Simulation summary

formula	symmetry	case	functional	remark	surface formation energy [J/m^2]
ordered In0.25Ga0.75As	P-43m	(100) face	r2SCAN	-	0.83
Ba4PtO6	R-3c	(11-20) face	r2SCAN	-	0.70
Cu12Si	Im-3	(110) face	r2SCAN	-	1.62
niobium dioxide (NbO2)	P2_1/c	(110) face	r2SCAN	-	1.07
Cs5Rb10Cu15SbO4(AsO4)9	Cm	(150) face	r2SCAN	may be polar	0.47
Al2Cr4O9	P-3c1	(0001) face	r2SCAN	-	1.71
CdIn4As4Se	R3m	(11-23) face	r2SCAN+rVV10	-	0.74
NiPd4	I4/m	(101) face	r2SCAN	-	1.83